With r²SCAN, we obtain for ZrHg (space group Pm-3m) (non-spin-polarized) a bulk modulus B0 of 117 GPa.
Calculations on CaLu2S4 (space group Pnma) with r²SCAN yield a ρ of 5.45 g/cc, an E_hull (compound itself excluded from the hull) of -12 meV/atom and an atomisation energy per atom of 5.60 eV atom⁻¹. In experiments on it, the density is 5.41 g/cm³ (orthorhombic).
With r²SCAN+U, we obtain for Ra2GdWO6 (space group Cmc21) a site magnetic moment (max.) of 6.83 μB and a net magnetization of 0.00 T.
Calculations on FeCoIrGa (space group F-43m) with r²SCAN yield a formation energy per atom of -0.36 eV atom⁻¹.